Computed values

## chalcopyrite ZnSnAs2 (I-42d)
hybrid DFT (HSE06) results
theoretical minimum vertical band gap: 0.591 eV
experiment: band gap 0.73 eV (chalcopyrite, at Γ)

## NaLiTa₂O₆ (Fm3̄m), under an applied pressure of 2.5 GPa
HSE06@PBE results
theoretical band gap Eg: 4.15 eV